[r2SCAN+rVV10] CsEuAg2Te4 [P4mm]: DOS at the Fermi level (SOC included) = 0.37 per eV per atom
[r2SCAN+rVV10] YBi2Cu2O4S2 [I4/mmm]: DOS at the Fermi level (SOC included) = 0.26 per eV per atom